{"compound": "hexagonal Al₃Ba₅Ga₂Sn", "space_group": "#187", "system": "Cd replacing Ga, doped with 25% cadmium", "method": "r2SCAN", "density of states within about 0.4 eV of the Fermi energy [states/eV per atom]": 0.368}
{"compound": "AlCTi₂ MAX phase", "space_group": "#194", "system": "N replacing C, 1 of 8 replaced", "method": "PBEsol+U", "density of states within about 0.4 eV of the Fermi energy [states/eV per atom]": 0.374}
{"compound": "tetragonal CaPd₆Ta", "space_group": "#123", "method": "r2SCAN+SOC", "remark": "doubtful", "density of states within about 0.4 eV of the Fermi energy [states/eV per atom]": 0.254}
{"compound": "hexagonal InSbSn", "space_group": "#186", "method": "r2SCAN-L", "density of states within about 0.4 eV of the Fermi energy [states/eV per atom]": 0.398}
{"compound": "Ni2Zn3Sn2", "space_group": "P63/mmc", "method": "r2SCAN+rVV10", "density of states within about 0.4 eV of the Fermi energy [states/eV per atom]": 0.263}
{"compound": "monoclinic Al₅NbTi₄", "space_group": "#8", "system": "Si replacing Al (next to 6 Al, 2 Nb and 4 Ti), 1 of 15 replaced", "method": "r2SCAN+rVV10", "density of states within about 0.4 eV of the Fermi energy [states/eV per atom]": 0.699}
{"compound": "tetragonal Nb₈Ni₃Pt", "space_group": "#107", "method": "r2SCAN", "density of states within about 0.4 eV of the Fermi energy [states/eV per atom]": 0.851, "mixing energy relative to Nb₂Pt and Nb₂Ni in the P4/nmm structure [meV per atom]": -2.016}
{"compound": "trigonal AsMo", "space_group": "#156", "method": "LDA", "density of states within about 0.4 eV of the Fermi energy [states/eV per atom]": 0.493}